BeZnCd2S2Se2 (Pm); PET-OMAD-S (machine-learned potential); transverse wave speed c_T in a polycrystalline solid: 2.248 km s⁻¹; elastic-constant Debye temperature T_D: 268.2 K